Computed values

[HSE06 on r2SCAN+rVV10 geometries] proton bound to O at the 180° domain wall on (11-20) in R3c LiTaO3, on the Y wall with the defect in charge state +1 at (0.625, 0.875, 0.25) of the paraelectric parent's rhombohedral cell, one defect every 81 Å² of wall (remark: not checked against measurements; the defect changes its form as the wall passes; uncorrected for its images' field, which can attract the wall): domain-wall binding energy of the defect (positive = bound) = 0.107 eV, abs(ΔE) between the two domains = 0.017 eV
[HSE06 on r2SCAN+rVV10 geometries] As_N at the 180° domain wall parallel to (101̄0) in hexagonal wurtzite GaN, IDB* (zigzag) domain wall, total defect charge q = 0, one per 99 Å² of wall area (remark: not checked against measurements): domain-wall binding energy of the defect (positive = bound) = 0.025 eV, abs(ΔE) between the two domains = 0.000 eV
[HSE06 on r2SCAN+rVV10 geometries] Al_Zn at the 180° domain wall parallel to (101̄0) in hexagonal wurtzite ZnO, IDB* (zigzag) domain wall, total defect charge q = +1, one per 101 Å² of wall area (remark: not checked against measurements; uncorrected for its images' field, which can attract the wall): domain-wall binding energy of the defect (positive = bound) = 0.117 eV, abs(ΔE) between the two domains = 0.001 eV
[HSE06 on r2SCAN+rVV10 geometries] substitutional Hf on the Nb site at the 180° (112̄0) domain wall of LiNbO₃ (R3c), on the Y wall with the defect in charge state -1 at (0.5, 0.5, 0.5) of the paraelectric parent's rhombohedral cell, one defect every 82 Å² of wall (remark: not checked against measurements; uncorrected for its images' field, which can attract the wall): domain-wall binding energy of the defect (positive = bound) = 0.122 eV, abs(ΔE) between the two domains = 0.002 eV
[PBEsol on r2SCAN+rVV10 geometries] C_N at the 180° domain wall parallel to (213̄0) in hexagonal wurtzite AlN, defect of charge -1, one per 82 Å² of domain wall, +2% biaxial strain at right angles to the polar axis, IDB* advancing by moving its pre-existing kinks (one every 2½ cells) (remark: not checked against measurements; uncorrected for its images' field, which can attract the wall): domain-wall binding energy of the defect (positive = bound) = 0.010 eV, abs(ΔE) between the two domains = 0.000 eV
[LDA on r2SCAN+rVV10 geometries] Ca in place of Ga at the 180° domain wall on (21-30) in wurtzite GaN, an IDB* with a kink every 2½ cells, whose step moves those kinks, charge -1, one defect per 87 Å² of wall (remark: not checked against measurements; uncorrected for its images' field, which can attract the wall): domain-wall binding energy of the defect (positive = bound) = 0.212 eV, abs(ΔE) between the two domains = 0.000 eV
[PBEsol on r2SCAN+rVV10 geometries] Ca_Al at the 180° domain wall parallel to (101̄0) in hexagonal wurtzite AlN, IDB* (zigzag) domain wall, total defect charge q = -1, one per 93 Å² of wall area (remark: not checked against measurements; uncorrected for its images' field, which can attract the wall): domain-wall binding energy of the defect (positive = bound) = 0.147 eV, abs(ΔE) between the two domains = 0.000 eV
[PBEsol on r2SCAN+rVV10 geometries] V_O at the 180° domain wall parallel to (010) in the polar orthorhombic Pca2₁ phase of HfO₂, DW type: tetragonal pattern conserved with no polar-layer offset, charge: +1, defect position in nonpolar parent cell: (0.25, 0.75, 0.25), site: 3-fold O, DW area per defect: 53 Å² (remark: not checked against measurements; a lower form on the path isn't counted; uncorrected for its images' field, which can attract the wall): domain-wall binding energy of the defect (positive = bound) = 0.065 eV